First-principles data

Formula  Symmetry  System  Theory  Remark  Result
alpha-Zr  -  neutral H interstitial, relative to the pure elements, supercell of 36 atoms  TPSS  doubtful: it includes the strain energy of another functional's geometry  E_form -0.51 eV
Mn2AuAl  No. 47  -  PET-OMat-S (machine-learned potential)  -  Voigt–Reuss–Hill shear modulus 55.39 GPa; isotropic Young's modulus in the Voigt–Reuss–Hill (VRH) scheme 140.2 GPa; Poisson's ratio from the Hill-averaged bulk and shear moduli 0.266; polycrystalline longitudinal sound velocity 4.310 km s⁻¹; polycrystalline shear wave velocity 2.436 km s⁻¹; Debye temperature (elastic) 328.2 K
FeCu4Al5  No. 12  -  PET-OMat-S (machine-learned potential)  -  minimum optical phonon frequency ω_min at the Γ point (imaginary modes negative) 90.62 cm-1
Se  P3121  -  PBE+D3(BJ)  -  conduction-band effective mass 0.10 m_0
CdZn3SeSTe2  No. 8  -  r2SCAN meta-GGA  -  theoretical energy gap 1.21 eV
ZrMoS4  No. 187  -  PBE+D3(BJ)  -  second-order elastic constant C33 57.94 GPa; second-order elastic constant C44 8.44 GPa
(010) PdNiSi2 surface  No. 26  slab thickness = 11.7 Å  GGA-PBE  -  WF 4.35 eV
wurtzite MgTe  P63mc  neutral Mg vacancy, 36-atom cell, Te-rich  MACE-MPA-0 (machine-learned potential)  -  E_form 0.30 eV
Janus SnSSe  P3m1  sheet, 2 layers  r2SCAN+D3(BJ)  doubtful  ionization potential 6.17 eV
InGa3As3Sb  No. 8  -  MACE-MPA-0 (machine-learned potential)  -  ΔHf -0.26 eV per atom
CuGaW2O8  P2  -  r2SCAN meta-GGA  -  a-axis lattice constant 4.610 Å; b-axis lattice constant 5.649 Å; lattice constant c 4.926 Å; conventional unit cell angle β 90.60 deg
ordered Ge0.25Si0.75O2  No. 71  Al on the Si site (site 1 of 2), 1 out of 9  GGA-PBEsol  -  a-axis lattice constant 5.485 Å; b-axis lattice constant 6.018 Å; lattice constant c 6.029 Å; ⟨dNN⟩ (dopant site, 6-fold coordination) 1.865 Å; relative change in volume per atom 1.179 %